Simulation summary

amorphous mixed oxide of indium, gallium and zinc in the atomic proportions 1:1:2, O atom (of a hydroxyl; neighbours Zn at 2.09 Å (which has 4 O), In at 2.16 Å (6 O), In at 2.32 Å (5 O); H at 0.995 Å; 1.0 Å from the defect) at interstitial H (charge +1; as a hydroxyl; nearest metals Zn at 2.5 Å, Zn at 2.5 Å, In at 2.7 Å, In at 2.7 Å and In at 2.7 Å) by r²SCAN with a full core hole (remark: such values missed their lab check; a learned potential made the glass; includes a lasting rearrangement of the glass) -> defect-induced shift of the same atom's O K-edge onset 1.62 eV, centre-of-gravity shift of the O K-edge absorption spectrum with respect to the same atom in the defect-free cell 0.89 eV
a-In-Ga-O (cation ratio In:Ga = 2:1), O atom (neighbours Ga at 1.97 Å (which has 4 O), Ga at 2.10 Å (5 O), In at 2.12 Å (6 O), In at 2.23 Å (7 O); 1.89 Å from the defect) at an O vacancy (charge +2; the missing O was bonded to 2 In and 1 Ga; nearest metals Ga at 2.0 Å, In at 2.3 Å, In at 2.5 Å, Ga at 2.7 Å and In at 3.0 Å) by r²SCAN with half a core hole (remark: such values missed their lab check; a learned potential made the glass) -> defect-induced shift of the same atom's O K-edge onset 0.64 eV, centre-of-gravity shift of the O K-edge absorption spectrum with respect to the same atom in the defect-free cell -0.83 eV
a-Ga-Zn-O (cation ratio Ga:Zn = 2:1), O atom (neighbours Ga at 1.90 Å (which has 4 O), Ga at 1.94 Å (4 O), Zn at 2.00 Å (4 O); 1.95 Å from the defect) at an O vacancy (charge +2; the missing O was bonded to 2 Ga and 1 Zn; nearest metals Zn at 1.8 Å, Ga at 2.1 Å, Ga at 2.6 Å, Zn at 3.0 Å and Ga at 3.3 Å) by r²SCAN with a full core hole (remark: such values missed their lab check; a learned potential made the glass) -> defect-induced shift of the same atom's O K-edge onset 0.03 eV, centre-of-gravity shift of the O K-edge absorption spectrum with respect to the same atom in the defect-free cell 0.26 eV
a-In-Ga-O (cation ratio In:Ga = 1:5), O atom (of a hydroxyl; neighbours Ga at 1.96 Å (which has 5 O), In at 2.13 Å (6 O); H at 0.989 Å; 0.99 Å from the defect) at interstitial H (charge +1; as a hydroxyl; nearest metals Ga at 2.5 Å, Ga at 2.6 Å, In at 2.7 Å, Ga at 3.2 Å and Ga at 3.4 Å) by LAK with a full core hole on r²SCAN geometries (remark: such values missed their lab check; a learned potential made the glass; includes a lasting rearrangement of the glass) -> defect-induced shift of the same atom's O K-edge onset 1.20 eV, centre-of-gravity shift of the O K-edge absorption spectrum with respect to the same atom in the defect-free cell 0.93 eV
amorphous In-Ga-Zn oxide (In:Ga:Zn = 3:2:1), O atom (of a hydroxyl; neighbours In at 2.26 Å (which has 6 O), In at 2.28 Å (7 O), In at 2.39 Å (6 O), In at 2.54 Å (6 O); H at 0.981 Å; 0.98 Å from the defect) at interstitial H (charge +1; as a hydroxyl; nearest metals In at 2.6 Å, In at 2.7 Å, In at 2.7 Å, Ga at 2.8 Å and In at 3.0 Å) by r²SCAN with a full core hole (remark: such values missed their lab check; a learned potential made the glass) -> defect-induced shift of the same atom's O K-edge onset 2.06 eV, centre-of-gravity shift of the O K-edge absorption spectrum with respect to the same atom in the defect-free cell 1.01 eV
amorphous Ga-Zn oxide (Ga:Zn = 1:2), O atom (neighbours Zn at 1.93 Å (which has 4 O), Zn at 1.94 Å (4 O), Zn at 1.96 Å (4 O), Zn at 2.05 Å (5 O); 2.56 Å from the defect) at an O vacancy (charge 0; the missing O was bonded to 1 Ga and 3 Zn; nearest metals Ga at 1.4 Å, Zn at 1.6 Å, Zn at 2.2 Å, Zn at 2.3 Å and Zn at 3.2 Å) by r²SCAN with half a core hole (remark: such values missed their lab check; a learned potential made the glass) -> defect-induced shift of the same atom's O K-edge onset -0.26 eV, centre-of-gravity shift of the O K-edge absorption spectrum with respect to the same atom in the defect-free cell -0.21 eV
low-density a-InGaZnO₄ model with ρ = 4.75 g·cm⁻³, O atom (neighbours Ga at 1.96 Å (which has 4 O), In at 2.19 Å (5 O), In at 2.21 Å (5 O), In at 2.25 Å (5 O); 2.71 Å from the defect) at an O vacancy (charge +2; the missing O was bonded to 2 In, 1 Ga and 1 Zn; nearest metals Ga at 2.1 Å, In at 2.2 Å, In at 2.7 Å, Zn at 2.9 Å and Ga at 3.1 Å) by LAK with a full core hole on r²SCAN geometries (remark: such values missed their lab check; a learned potential made the glass; includes a lasting rearrangement of the glass) -> defect-induced shift of the same atom's O K-edge onset 0.12 eV, centre-of-gravity shift of the O K-edge absorption spectrum with respect to the same atom in the defect-free cell 0.01 eV
amorphous In-Ga-Zn oxide (In:Ga:Zn = 1:3:2), O atom (of a hydroxyl; neighbours Zn at 2.01 Å (which has 4 O), In at 2.21 Å (5 O), Zn at 2.23 Å (4 O); H at 0.971 Å; 0.97 Å from the defect) at interstitial H (charge +1; as a hydroxyl; nearest metals Zn at 2.4 Å, In at 2.5 Å, Zn at 2.6 Å, Ga at 2.8 Å and Zn at 3.5 Å) by r²SCAN with half a core hole (remark: such values missed their lab check; a learned potential made the glass) -> defect-induced shift of the same atom's O K-edge onset 2.31 eV, centre-of-gravity shift of the O K-edge absorption spectrum with respect to the same atom in the defect-free cell 1.30 eV
a-In-Zn-O (cation ratio In:Zn = 1:1), O atom (neighbours In at 2.02 Å (which has 5 O), In at 2.05 Å (5 O), Zn at 2.09 Å (5 O), Zn at 2.33 Å (5 O); 2.54 Å from the defect) at an O vacancy (charge +2; the missing O was bonded to 3 In and 1 Zn; nearest metals Zn at 1.8 Å, In at 2.5 Å, In at 2.7 Å, In at 2.7 Å and Zn at 3.0 Å) by r²SCAN with half a core hole (remark: such values missed their lab check; a learned potential made the glass; includes a lasting rearrangement of the glass) -> defect-induced shift of the same atom's O K-edge onset -0.28 eV, centre-of-gravity shift of the O K-edge absorption spectrum with respect to the same atom in the defect-free cell 0.12 eV
amorphous mixed oxide of indium, gallium and zinc in the atomic proportions 2:3:1, O atom (of a hydroxyl; neighbours Ga at 2.00 Å (which has 4 O), In at 2.28 Å (5 O), Zn at 2.37 Å (5 O); H at 0.974 Å; 0.97 Å from the defect) at interstitial H (charge +1; as a hydroxyl; nearest metals Ga at 2.4 Å, Zn at 2.8 Å, In at 2.8 Å, In at 3.4 Å and In at 3.5 Å) by r²SCAN with a full core hole (remark: such values missed their lab check; a learned potential made the glass) -> defect-induced shift of the same atom's O K-edge onset 2.23 eV, centre-of-gravity shift of the O K-edge absorption spectrum with respect to the same atom in the defect-free cell 0.68 eV
amorphous In-Ga oxide (In:Ga = 1:2), O atom (of a hydroxyl; neighbours Ga at 1.85 Å (which has 4 O), In at 2.15 Å (6 O); H at 0.974 Å; 0.97 Å from the defect) at interstitial H (charge +1; as a hydroxyl; nearest metals Ga at 2.4 Å, In at 2.6 Å, In at 2.7 Å, In at 3.0 Å and Ga at 3.1 Å) by r²SCAN with a full core hole (remark: such values missed their lab check; a learned potential made the glass) -> defect-induced shift of the same atom's O K-edge onset 2.15 eV, centre-of-gravity shift of the O K-edge absorption spectrum with respect to the same atom in the defect-free cell 1.15 eV
amorphous mixed oxide of indium, gallium and zinc in the atomic proportions 3:1:2, O atom (neighbours Zn at 2.04 Å (which has 5 O), In at 2.10 Å (5 O), In at 2.18 Å (5 O), In at 2.28 Å (5 O); 2.36 Å from the defect) at an O vacancy (charge +2; the missing O was bonded to 4 In; nearest metals In at 2.3 Å, In at 2.4 Å, In at 2.5 Å, In at 2.6 Å and Ga at 3.5 Å) by r²SCAN with a full core hole (remark: such values missed their lab check; a learned potential made the glass) -> defect-induced shift of the same atom's O K-edge onset -0.24 eV, centre-of-gravity shift of the O K-edge absorption spectrum with respect to the same atom in the defect-free cell -0.14 eV